Calculated properties

When 4H-ZnS (-1.6% (0001) biaxial strain) is calculated with DFT-PBE, the calculated smallest direct gap is 2.272 eV. Experiment gives unstrained ZnS (4H, P63mc) a band gap of 3.85 eV.
We ran DFT-PBE on a 2D sheet of P2Te2Se and found that its electron affinity is 3.0 eV.